Calculated properties

1. tetragonal polymorph of Hf0.5Zr0.5O2 (P42/nmc) with 3.12% of its cation sites taken by Sc and 3.12% by Ta, zero pressure, one Hf15Zr15ScTaO64 SQS: r²SCAN+rVV10 effective coordination number around Sc 6.5, mean bond distance of Sc to its bonded neighbours 2.165 angstrom, effective coordination number around Hf 6.6, mean bond distance of Hf to its bonded neighbours 2.140 angstrom, effective coordination number around Zr 6.7, mean bond distance of Zr to its bonded neighbours 2.152 angstrom
2. B27 titanium monosilicide: optB88-vdW//rev-vdW-DF2 (remark: not checked against measurements) Gibbs energy of formation, harmonic approximation, 200 °C -0.672 eV per atom, Gibbs energy of formation, harmonic approximation, 300 °C -0.667 eV per atom, Gibbs energy of formation, harmonic approximation, 400 °C -0.662 eV per atom
3. gas-phase reaction SeH(nPr) → Se + C3H8: r²SCAN-D4//PBE0-D3(BJ) (remark: not checked against measurements) reaction enthalpy ΔHr at T = 298 K 160.2 kJ/mol
4. reaction CH3CO* + O* → CH2CO* + OH* on the Ir(211) surface: rev-vdW-DF2 (remark: the barrier may be too low, as DFT didn't follow the whole path) length of the breaking C-H bond in the transition state 1.67 angstrom, forming H-O bond distance at the TS 1.07 angstrom, magnitude of the imaginary vibrational wavenumber at the saddle point, slab kept rigid 68 cm-1, net Bader charge of the adsorbate at the transition state -0.95 e, ZPE difference between transition state and initial state -0.09 eV
5. single K atom on free-standing ML h-BN with an N-rich 5-7 tilt grain boundary (N-N bonds, misorientation 21.8°), as adsorbed, incident from above, supercell with 96 atoms in the sheet: r²SCAN+rVV10 (remark: the cell has a second, opposite boundary) absolute HOMO level on the vacuum scale, atom side -2.54 eV, E_LUMO vs. vacuum level on the side with the atom -2.27 eV
6. amorphous InGaZnO_x (In/Ga/Zn molar ratio 1/3/6), Ga atom (bonded to 4 O; 3.62 Å from the defect) at an O vacancy holding one H (charge +1; as H on metal; the missing O was bonded to 2 Ga and 2 Zn; nearest metals Ga at 1.8 Å, Ga at 2.3 Å, Zn at 2.3 Å, Zn at 2.5 Å and Zn at 3.2 Å): DFT-r2SCAN (remark: not checked against measurements; a learned potential made the glass; without the cell's charged background, about 0.2 eV higher per unit of positive charge; with the core hole its sign may differ) initial-state Ga 1s binding energy relative to the average for gallium in the defect-free film 0.00 eV, Ga 1s binding energy shift in the initial-state approximation, relative to the same atom without the defect -0.15 eV
7. AlN(0001), with NH2 on three in four of the top Al atoms and NH3 on the rest, band of the torsion of NH3 bonded to Al (mixed with the motion of the slab's own bonds; one mode per cell), 1.0 nm² cell: rev-vdW-DF2 (remark: not checked against measurements; the slab has an unscreened polarization field) IR intensity per cell with the field normal to the surface 14 km/mol
8. the reaction CH3CH(CH3)NC(CH3)NC(CH2)CH2* + O* → CH3CH(CH2)NC(CH3)NC(CH2)CH2* + OH* on Cu(111): r²SCAN+rVV10//rev-vdW-DF2 (remark: not checked against measurements) ΔEr (each adsorbed species calculated separately) 0.14 eV
9. zinc-blende Ge0.5Si0.5, F interstitial, ordered structure, -1 charge state, defect concentration 1×10²⁰ cm⁻³, electron-phonon scattering neglected: HSE06 (partly with r²SCAN force constants) + T-matrix and Boltzmann transport (remark: the same calculation in r2SCAN missed its lab check on dopants that give free carriers; the real, disordered material conducts heat much less well) lattice thermal conductivity κL at 300 K with the defect modeled as a massless force-constant perturbation 96.3 W m⁻¹ K⁻¹
10. nickel (Fm-3m, cubic), Cl–vacancy complex, ferromagnetic state, Cl–Ni coordination number 12, including the cost of creating the vacancy, Cl from gaseous Cl2: r²SCAN on rescaled RPBE geometries (remark: not checked against measurements; this functional tends to overestimate metals' moments) solution energy E_sol excluding zero-point energy 2.39 eV, solution energy including RPBE zero-point energy 2.40 eV
11. Mo((CH3)3CN) adsorbed on Mo(110) precovered with 10.7 O per nm², supercell area of 1.12 nm²: rev-vdW-DF2 (remark: the layer rearranges into a higher form than its reference, and a lower one may exist; the layer has a lower arrangement that the search missed) q_ads (Bader) 0.03 e, work function change upon adsorption, ΔΦ -1.02 eV, largest harmonic frequency of the adsorbed species 3062 cm-1
12. H_i defect in amorphous In-Zn oxide, cation ratio In:Zn = 2:1: DFT-HSE06 (remark: a learned potential made the glass; not checked against measurements) standard deviation over sites of the lowest single-hop barrier for proton transfer to another O, charge +1 0.31 eV
13. silicon, Sb-C pair (Sb_{Si}–C_{i}), charge +2, spin 1/2, about Cs symmetry, nucleus: Si with 4 Si at 2.33 to 2.36 Å, 3.36 Å from the atom with the most spin, mean of 2 alike: DFT-HSE06 (remark: the isotropic part lacks core polarization) ²⁹Si principal hyperfine coupling constant (smallest in magnitude) -14.9 MHz, ²⁹Si principal hyperfine coupling constant (intermediate in magnitude) -15.3 MHz, ²⁹Si principal hyperfine coupling constant of largest magnitude -30.7 MHz
14. amorphous SiO2 with 4.1 OH per 100 Å² of surface, reaction MoF6 → MoF5* + F* at a full inhibitor layer of butylphosphonic acid (bound by BuPO3H2 + OH* → PC4H10O3* + H2O; 3.4 per nm²), less one molecule per cell,, surface cell area 1.45 nm²: optB88-vdW//r²SCAN+rVV10 (remark: not checked against measurements; an unconfirmed saddle; one patch of a glass that a learned potential made; the slab has a lower form) ΔE‡ relative to the separated reactants 0.41 eV, reaction barrier from the adsorbed state 1.51 eV
15. Cl atom transfer from adsorbed MoO2Cl2 to the Si-terminated Mo5Si3(110) surface, leaving MoO2Cl*: RPBE//rev-vdW-DF2 (remark: this method puts whole depositions too far uphill) ΔEr (each adsorbed species calculated separately) -0.85 eV
16. the gas-phase dissociative ionization e⁻ + BiS → Bi⁺ + S + 2 e⁻: PBE0-D3(BJ)//ωB97X-D3(BJ) (remark: not checked against measurements; an atom's spin-orbit lowering may be too small) thermochemical threshold at 0 K 10.72 eV
17. isolated neutral Ar–Nb atom pair, lowest electronic state found, relative to the separated-atom limit: scalar-relativistic MP2 (remark: not checked against measurements) two-body interaction energy at 0.8 Å separation 311.0 eV, two-body interaction energy at 0.9 Å separation 197.8 eV, two-body interaction energy at 1 Å separation 127.4 eV, two-body interaction energy at 1.1 Å separation 85.42 eV, two-body interaction energy at 1.2 Å separation 57.44 eV, two-body interaction energy at 1.3 Å separation 38.95 eV
18. amorphous InGaZnO_x (In/Ga/Zn molar ratio 4/1/1), O atom (bonded to 4 In; 2.71 Å from the defect) at interstitial H (charge -1; as H on metal; nearest metals In at 1.8 Å, In at 2.0 Å, In at 2.9 Å, In at 3.0 Å and Ga at 3.0 Å): DFT-r2SCAN (remark: such values missed their lab check; a learned potential made the glass; usually not the lowest form at this charge) ¹⁷O QCC (C_Q) -2.00 MHz, quadrupolar asymmetry 0.56
19. Heusler Au2ScAl, J ∥ [10-1] on (111), single crystal, Fuchs-Sondheimer-type diffuse surfaces with p = 0: r²SCAN + a Boltzmann size-effect model (remark: not checked against measurements; its bulk resistivity comes from a calculation that missed its lab check; the phonons aren't converged; the lattice has imaginary phonons at 295 K in one or more functionals) 295 K resistivity of a square nanowire, 5 nm × 5 nm cross-section 66.1 μΩ-cm, 295 K resistivity of a square nanowire, 10 nm × 10 nm cross-section 53.6 μΩ-cm, 295 K resistivity of a square nanowire, 20 nm × 20 nm cross-section 47.7 μΩ-cm
20. the gas-phase reaction Zr(NMe2)4(NH2Me) → Zr(NMe2)4 + MeNH2: a collision-limit estimate on r²SCAN-D4//PBE0-D3(BJ) (remark: not checked against measurements; at the collision or kT/h limit) log₁₀ of the upper-bound high-pressure-limit rate coefficient in s⁻¹ at 200 °C 13.0
21. the reaction SiHF2* → SiHF* + F* on Si-terminated tetragonal MoSi2(112): rev-vdW-DF2 (remark: the saddle is mainly another motion than the bond's breaking) length of the breaking F-Si bond in the transition state 1.66 angstrom, magnitude of the imaginary vibrational wavenumber at the saddle point, slab kept rigid 23 cm-1, net Bader charge of the adsorbate at the transition state -0.28 e, ZPE difference between transition state and initial state -0.01 eV
22. amorphous InGaZnO_x (In/Ga/Zn molar ratio 1/2/1), In atom (bonded to 5 O; 3.94 Å from the defect) at an O vacancy (charge 0; the missing O was bonded to 1 In and 2 Ga; nearest metals In at 1.6 Å, Ga at 1.7 Å, Ga at 2.1 Å, Ga at 3.5 Å and Ga at 3.7 Å): DFT-r2SCAN (remark: such values missed their lab check, which had only other elements; a learned potential made the glass; the sign means little, as η is near 1) ¹¹⁵In quadrupolar coupling constant C_Q -278 MHz, quadrupolar asymmetry 0.99
23. vacuum-separated HfO2 (001) slab containing 12 cation planes and constructed from the non-centrosymmetric orthorhombic structure (space group Pca2_1), polar direction c, 26 Å² surface cell with 1 F⁻ attached to the positive face and 1 O exchanged for F on the negative face: r²SCAN+rVV10 (remark: not checked against measurements) relative change in interlayer spacing from the bulk value for cation layers 7 and 8 (layer 1 at the positive face of the polarisation) -0.1 %, relative change in interlayer spacing from the bulk value for cation layers 8 and 9 (layer 1 at the positive face of the polarisation) -0.1 %, relative change in interlayer spacing from the bulk value for cation layers 9 and 10 (layer 1 at the positive face of the polarisation) -0.2 %, relative change in interlayer spacing from the bulk value for cation layers 10 and 11 (layer 1 at the positive face of the polarisation) 0.5 %, relative change in interlayer spacing from the bulk value for cation layers 11 and 12 (layer 1 at the positive face of the polarisation) -1.0 %
24. anatase TiO2 (I41/amd), F on O's site, in its lowest form at each charge: DFT-r2SCAN (remark: not checked against measurements) lowest principal value of the elastic dipole tensor for q = +1, EF = E_VBM (positive = expansive) 2.1 eV, intermediate principal component of the defect elastic dipole in charge state +1, Fermi energy at the valence-band maximum, positive for a defect that expands the host 2.6 eV, elastic dipole tensor, max. principal value (q = +1, EF at VBM, > 0 for expansion) 2.7 eV